Task: estimate the PBEsol result for a neutral Se vacancy in Cd2ZnS2Se (P3m1) (24-atom cell, from the pure elements).
Answer: defect formation enthalpy ΔH<sub>f</sub> 2.10 eV

Q: What does HSE06 give for the neutral point defect V<sub>Ni</sub> in AlNiRuTi (F-43m, cubic) (vs. pure elements, 32 atoms/cell) (remark: doubtful: it includes the strain energy of another functional's geometry)?
A: The defect formation enthalpy ΔH<sub>f</sub> is 1.18 eV.

Q: What does r²SCAN give for the neutral point defect V<sub>Ga</sub> (14-fold site) in Ga<sub>3</sub>Rh<sub>2</sub>Ru (P4/mmm, tetragonal) (vs. pure elements, 24 atoms/cell)?
A: The defect formation enthalpy ΔH<sub>f</sub> is 2.71 eV.

Task: estimate the HSE06 result for a neutral Nb vacancy (site 1 of 3) in Nb5Ir7 (Pmm2) (24-atom cell, Ir-rich) (remark: doubtful: it includes the strain energy of another functional's geometry).
Answer: defect formation enthalpy ΔH<sub>f</sub> 1.30 eV

Task: estimate the SOGGA result for a neutral Ge interstitial in CaPdRuGe2 (I-4m2) (25-atom cell, from the pure elements) (remark: doubtful: it includes the strain energy of another functional's geometry).
Answer: defect formation enthalpy ΔH<sub>f</sub> 2.85 eV

Task: estimate the r²SCAN+SOC result for the neutral point defect Pd<sub>Ag</sub> in Ag<sub>3</sub>Pd (P6<sub>3</sub>/mmc, hexagonal) (24-atom supercell, Pd-rich conditions) (remark: doubtful: it includes the strain energy of another functional's geometry).
Answer: defect formation enthalpy ΔH<sub>f</sub> -0.05 eV

Task: estimate the OFR2 result for the neutral point defect N<sub>i</sub> in Sc<sub>8</sub>PTe<sub>3</sub>S<sub>3</sub> (R-3m, rhombohedral) (vs. pure elements, 30 atoms/cell) (remark: doubtful: it includes the strain energy of another functional's geometry).
Answer: defect formation enthalpy ΔH<sub>f</sub> -1.75 eV

Task: estimate the PBEsol result for the neutral point defect V<sub>Mo</sub> (next to 4 Mo and 4 Ta) in Mo<sub>3</sub>Ta<sub>2</sub> (R-3m, rhombohedral) (35-atom supercell, Ta-rich conditions).
Answer: defect formation enthalpy ΔH<sub>f</sub> 3.90 eV